Calculated properties

When Mg2ZnS2Se (Cmc21) is calculated with r2SCANh, the computed lowest direct band-gap energy E_dir is 3.990 eV.

When tetragonal Ba6Bi3N2 (I4/mmm) is calculated with MACE-MPA-0 (machine-learned potential), the G_VRH is 11.68 GPa, the VRH-averaged elastic modulus E is 28.26 GPa, the elastic constant C11 is 31.81 GPa, the elastic constant C12 is 15.39 GPa, the elastic constant C13 is 7.02 GPa and the elastic constant C33 is 26.22 GPa.